{"compound": "amorphous SiO2 with 4.1×10¹⁴ OH/cm²", "system": "(tert-butyl)phosphine adsorbed, surface cell area 1.45 nm²", "method": "transition-state theory on r²SCAN+rVV10", "remark": "not checked against measurements; one patch of a glass that a learned potential made; the slab has a lower form", "activation energy for molecular desorption from the Arrhenius equation at 250 °C [eV]": 0.73, "log10 of the pre-exponential factor for molecular desorption in s⁻¹ at 250 °C": 16.7, "log10 of the molecular desorption rate constant in s⁻¹ at 150 °C": 8.0, "log10 of the molecular desorption rate constant in s⁻¹ at 250 °C": 9.7, "log10 of the molecular desorption rate constant in s⁻¹ at 350 °C": 10.8, "log10 of the molecular desorption rate constant in s⁻¹ at 450 °C": 11.6}
{"compound": "Ir(C2H4)Cl2 on Ir(111)", "method": "RPBE//rev-vdW-DF2", "remark": "the same calculation in rev-vdW-DF2 missed its lab check; some starts fell apart, so it may be short-lived", "ΔE_form (ref. Ir(s), CH4(g), HCl(g), H2(g)) [eV]": 1.96}
{"compound": "single Ni adatom on the Ru(0001) surface", "system": "no reaction with the surface", "method": "r²SCAN+rVV10", "remark": "this method missed its lab check", "energy gain on adsorption of an isolated atom, E(slab) + E(free atom) − E(adatom/slab) [eV]": 4.05}
{"compound": "single interstitial Ir atom in a-Pd80Si20", "system": "relaxed from the largest voids, site-averaged", "method": "PBEsol on r²SCAN geometries", "remark": "not checked against measurements; a learned potential made the glass; some hops end in hardly any well", "E_sol at the TS of the minimum-barrier hop (vs. bulk Ir) [eV]": 2.22}